First-principles data

Compound, Symmetry, Method, Remark, Bulk-to-shear modulus ratio, Speed of longitudinal sound waves [km s⁻¹], Transverse speed of sound [km s⁻¹], Debye sound velocity v_D [km s⁻¹], Debye temperature T_D [K], Minimum phonon thermal conductivity [W/mK]
MgPd7, Fm-3m, r2SCAN, "metallic, and in good metals electrons carry most of the heat", 3.35, 4.65, 2.15, 2.42, 292, 0.82
ScNb3S6, P6322, r2SCAN, -, 1.46, 6.30, 3.77, 4.17, 465, 1.1
La2CuSn, P21/m, r2SCAN, "metallic, and in good metals electrons carry most of the heat", 2.18, 3.59, 1.91, 2.14, 207, 0.44
Bi6CoO8(SO4)2, C2, r2SCAN+U, -, 1.89, 3.43, 1.91, 2.13, 259, 0.68